At the GFN1-xTB (tight binding) level, an ultrathin sheet of Mo₂S₃Se (+1.5% uniaxial strain along a shortest lattice vector) shows a CBM effective mass of 0.54 m_0.

According to DFT-PBE, HZO (space group No. 166) (remark: doubtful: it includes the strain energy of another functional's geometry) has a formation energy from the elements of -3.38 eV per atom.